Si dangling bond (backed by one Ge, one O and one Si) with B in place of the Si near the interface of HfO2/SiO2 on Si0.5Ge0.5(001) strained to Si, d = 0.6 Å into Si₀.₅Ge₀.₅, measured from interface 1 (SiO₂ on the upper (001) face of Si₀.₅Ge₀.₅) by HISS (remark: one site in one model; not checked against measurements) → passivation reaction energy (negative if exothermic) exchanging atoms with α-rhombohedral B and Si (Fermi level at mid-gap of Si0.5Ge0.5) -0.31 eV
Si dangling bond (backed by three Si) with B in place of the Si near the interface of nitrided SiO2 on Si(001), distance from interface 1 into the Si: 1.4 Å by HSE06 (remark: one site in one model; not checked against measurements) → passivation reaction energy (negative if exothermic) exchanging atoms with α-rhombohedral B and Si (Fermi level at mid-gap of Si) 0.53 eV